Calculated properties

According to r2SCAN+rVV10, a surface Mo atom (bonded to 10 Mo, and to N of the adsorbate; 0.1 Å above the adsorbate-free surface's top heavy atom) beside intact adsorbed NH3 on bare Mo(110) slab (adsorbate coverage of 0.89 per nm²) has a shortest bond length Mo-Mo of 2.74 Å, a longest bond length Mo-Mo of 3.16 Å and a bond length Mo-N (to the adsorbate) of 2.29 Å.